## CsCrPuS3 in Cmcm
r²SCAN+rVV10 results
volume: 27.6 Å³ per atom

## LaAg2IrO6 in P21/c
r2SCAN meta-GGA results
volume: 13.5 Å³ per atom